[r2SCAN on HSE06 geometries] 4H-silicon carbide, Ru at an interstitial site, 4H polytype, charge -1, spin 1/2, about C1 symmetry, nucleus: C with 4 Si at 1.85 to 1.89 Å, 4.7 Å from the atom with the most spin (remark: in a test radical the isotropic part was over 25% off the all-electron value): ¹³C isotropic hyperfine parameter a_iso = 24.1 MHz, ¹³C anisotropic hyperfine parameter b (A∥ = a + 2b) = 2.18 MHz